With r²SCAN + spin-orbit coupling, we obtain for Rh3Co3CaAs4 in P-6m2 an orbital moment of Co for c-axis magnetisation of 0.041 Bohr magnetons and an orbital contribution to the Co magnetic moment with spins oriented along the a axis of 0.043 Bohr magnetons.